First-principles data

Crystal	Space group	System	Method	Result	observed
InGa3As3N	Pm, no. 6	+3.6% uniaxial strain along [001]	HSE	ΔE vs. the undeformed cell 10.28 meV atom⁻¹; σ_uniaxial (tensile > 0) 4.342 GPa	-
InAlB2N4	Pm, no. 6	-2.25% uniaxial strain along [001]	MS1	cell volume per atom 9.0 Å^3/atom	-
Cr3Si-type trimolybdenum silicide	-	-	HSE	calculated Eg 0.00 eV	band gap = 0 eV (a metal, no gap)
BaMg2Sb2O8	R-3, no. 148	on the lattice of BaMg2As2O8	evGW@r²SCAN	calculated Eg 5.47 eV	-
MgY3N	Pm-3m, no. 221	-	TM	electronic density of states near the Fermi level (within about 0.2 eV) 1.139 states/eV per atom	-
SrMgZn2	R-3m, no. 166	-	MACE-MPA-0 (machine-learned potential)	C44 16.09 GPa; Voigt-Reuss-Hill Poisson ratio ν_VRH 0.277; longitudinal acoustic velocity (polycrystalline average) 3.708 km s⁻¹; transverse sound velocity vt of the polycrystalline aggregate 2.061 km s⁻¹; θD^el 230.6 K	-
MgZn7O8	P3m1, no. 156	+1.5% biaxial strain in the (0001) plane	HSE	calculated Eg^dir 2.819 eV	-
NiCu2Al3	P-3m1, no. 164	-	DFT-LDA	cell volume per atom 12.0 Å^3/atom	-